formula	case	theory	remark	atoms-in-molecules (AIM) charge on Hf in the ground state [e]	Bader charge of Hf with the core hole (hole charge included) [e]	range of initial-state Hf 4f7/2 core-level shifts among like atoms (max − min) [eV]
bare a-HfO2	surface Hf atom (bonded to 7 O; 2.2 Å below the surface's top heavy atom; one of 2 alike)	r2SCAN on r2SCAN+rVV10 geometries	one small patch, and a learned potential made the glass	2.64	2.75	0.27